Calculated properties

An N atom (bonded to 2 C and Zr; one of 2 alike) of intact adsorbed Zr(NMe2)4 on Ru(0001), with a quarter layer of O in hcp hollows (2×2) (coverage 0.99 per nm²) was studied in r²SCAN ΔSCF on r²SCAN+rVV10 geometries (remark: not checked against measurements; the hole is probably overscreened in this small cell), where its N 1s core-level shift (CLS) referenced to N bonded to 2 C and Zr in a free Zr(NMe2)4 molecule, with the adsorbate-free substrate's work function added equals 0.00 eV and its final-state (screening) part of the N 1s shift (relative to N bonded to 2 C and Zr in gaseous Zr(NMe2)4, after adding the adsorbate-free surface's work function) equals -1.64 eV. The reaction O-H* + HfCl4 → O-HfCl3* + HCl at a full inhibitor layer of benzotriazole (bound by benzotriazole + OH* → C6H4N3* + H2O; 2.1 per nm²), less one molecule per cell, on OH-terminated amorphous SiO2 (4.1 OH nm⁻²) (surface cell area 1.45 nm²) was studied in r²SCAN+rVV10 (remark: one patch of a glass that a learned potential made; the reference layer relaxed to a lower form; the slab has a lower form), where its interatomic distance between the reacting hydrogen and chlorine atoms at the transition state equals 1.38 Å, its interatomic distance between the reacting hafnium and oxygen atoms at the transition state equals 2.04 Å, its interatomic distance between the reacting oxygen and hydrogen atoms at the transition state equals 1.49 Å and its interatomic distance between the reacting hafnium and chlorine atoms at the transition state equals 2.79 Å.